Simulation summary

We ran RPBE//r2SCAN+rVV10 on the reaction O-AlMeCl* + H2O2 → O-AlCl(OOH)* + CH4 (co-reactant's ligand exchange; following O-H* + AlMe2Cl → O-AlMeCl* + CH4; the grafted Al is bonded to one O and one OH of the surface) on hydroxylated α-cristobalite SiO2(101) (single silanols, 4.9 OH/nm²) (cell area 1.63 nm²) (remark: not checked against measurements) and found that its adsorption energy E_ads of the reactant (negative = exothermic) is -0.37 eV, its overall reaction energy ΔE (isolated reactants → isolated products) is -1.34 eV, its reaction energy at the best site found, after byproduct desorption and relative to the separated reactants is -1.43 eV, its reaction energy ΔE_r before product desorption, referenced to the separated reactants is -1.20 eV and its desorption energy of the gas-phase product is -0.14 eV.